Crystal	Space group	Functional	Remark	Energy of mixing from W2S3Te and W2Se3Te in the Cm structure [meV/atom]
triclinic W₄Se₃S₃Te₂	P1, #1	HISS	doubtful: it includes the strain energy of another functional's geometry	12.03